CoCp2 adsorbed on bare GaAs(110), 0.74 intact molecules per nm² / r²SCAN+rVV10 (remark: this method missed its lab check) / binding energy to the surface (negative if bound) -1.04 eV
SiI3OCH(CH2N(CH3)2)(CH3) adsorbed on Ni/Si-terminated NiSi(010) (axes b < a < c) / rev-vdW-DF2 (remark: this method missed its lab check; the surface itself rearranges) / ΔE_ads (negative for stable adsorption) -1.81 eV / formation energy (against CH4(g), NH3(g), H2O(g), SiH4(g), HI(g) and H2(g)) -0.17 eV
AlI_ad on the CoAl(110) facet terminated by both Al and Co and already bearing P adatoms at an areal density of 5.5 nm⁻², slab cell with a surface area of 0.91 nm² / r²SCAN+rVV10//rev-vdW-DF2 (remark: the same calculation in rev-vdW-DF2 missed its lab check on clean surfaces; the energy of spin polarization is rev-vdW-DF2's; the program warned about an electronic state; the slab's lower magnetic state isn't used) / ΔE_ads (negative for stable adsorption) -3.46 eV / adsorption energy penalty vs. the clean surface (positive = weaker binding) 0.15 eV
Al(CH3)2Cl adsorbed on Al-terminated RuAl(100) precovered with 1.9 chd per nm², 1.61 nm² cell, chd: 1,3-cyclohexadiene / optB88-vdW//rev-vdW-DF2 (remark: the same calculation in rev-vdW-DF2 missed its lab check on clean surfaces) / ΔE_ads (negative for stable adsorption) -1.87 eV
H2O2 adsorbed on bare wurtzite ZnO(10-10), coverage 0.75 per nm², intact / r²SCAN+rVV10 / binding energy to the surface (negative if bound) -1.59 eV
pyridine adsorbed on α-quartz SiO2(0001) with 9.7 F per nm², 0.70 intact molecules per nm² / RPBE-D3//r²SCAN+rVV10 (remark: not checked against measurements) / binding energy to the surface (negative if bound) -0.49 eV
N2O on Mo(110) with 10.7 preadsorbed CO per nm², slab cell with a surface area of 1.12 nm² / optB88-vdW//rev-vdW-DF2 (remark: the same calculation in rev-vdW-DF2 missed its lab check on clean surfaces; an adsorbed state may be short-lived) / ΔE_ads (negative for stable adsorption) -1.18 eV
SiMe3Cl adsorbed on a free monolayer of MoSe2, 0.66 intact molecules per nm² / ωB97M-V//r²SCAN+rVV10 (remark: not checked against measurements) / binding energy to the surface (negative if bound) -0.46 eV